Formula & Case & Method & Result \\
\hline
gaseous Si(SiMe3)F3 & - & PBE0-D3(BJ) & Si-Si distance (centre to ligand) 2.338 Å; Si-F bond distance, center to ligand 1.589 angstrom; intrinsic atomic orbital charge on the central Si 1.62 e; atoms-in-molecules (AIM) charge of the central Si atom 1.97 e \\
first transition state in the aqueous cleavage of the Si-Si bond of SiH2(OH)-Si(SiH3)(GeH3)2 (a cluster model of SiGe) by OH⁻ & 3 further explicit waters, etchant at 1 mol/L, direct path with no adduct; at this point: Si-O forms, Si-Si breaks and H transfer & B3LYP-D4/C-PCM & Si(central)–Si(leaving) bond length 2.423 angstrom; unsigned wavenumber of the imaginary mode 259 cm-1; length of the partially formed Si-O bond 2.210 angstrom; angle between the forming bond and the leaving-group bond 174 ° \\
the intermediate in the aqueous oxidation of the Si-Si bond of Si(SiH3)2(OH)-SiH3 (a cluster model of silicon) by H2O2 & 1 further explicit water, etchant at 1 mol/L, multistep oxidation; at this point: adduct & B3LYP-D4/C-PCM & Si(central)–Si(leaving) bond length 2.380 angstrom \\
the second transition state in the aqueous cleavage of the Si-Si bond of Si(OH)3-SiH3 (a cluster model of silicon) by two HF & 3 further explicit waters, etchant at 1 mol/L, its parts already together, associative path; at this point: Si-Si breaks and H transfer & B3LYP-D4/C-PCM & Si(central)–Si(leaving) bond length 3.536 angstrom; unsigned wavenumber of the imaginary mode 76 cm-1 \\
second transition state in the aqueous cleavage of the Si-Si bond of Si(BH3⁻)(SiH3)(OH)-SiH3 (a cluster model of silicon with boron) by HF & 3 further explicit waters, etchant at 1 mol/L, direct path with no adduct; at this point: 2 H transfers & B3LYP-D4/C-PCM & Si(central)–Si(leaving) bond length 4.212 angstrom; unsigned wavenumber of the imaginary mode 944 cm-1 \\
the second transition state in the aqueous oxidation of the Si-Si bond of SiH2(OH)-Si(SiH3)2GeH3 (a cluster model of SiGe) by H2O2 & 3 further explicit waters, etchant at 1 mol/L, multistep oxidation; at this point: H transfer & B3LYP-D4/C-PCM & Si(central)–Si(leaving) bond length 2.393 angstrom; unsigned wavenumber of the imaginary mode 519 cm-1 \\
the first intermediate in the aqueous cleavage of the Si-Si bond of Si(SiH3)(OH)2-SiH3 (a cluster model of silicon) by water (helped by F⁻) & 3 further explicit waters, etchant at 1 mol/L, associative path; at this point: adduct & B3LYP-D4/C-PCM & Si(central)–Si(leaving) bond length 2.370 angstrom \\
reaction of Si(CH3)4 with Si2H6 to form CH3Si(CH3)2SiH3 and SiH3CH3 in the gas phase & - & ωB97X-D3(BJ) & Si-Si distance (new bond in the first product) 2.33 Å; Si-Si Mayer bond order (new bond in the first product) 0.93; Hirshfeld partial charge on Si at the reaction center of the first product 0.29 e; Si–C internuclear separation for the new bond in the second-listed product 1.87 angstrom; Mayer bond order between the newly bonded Si and C atoms in the second product 1.10; Si Hirshfeld charge (product 2) 0.31 e \\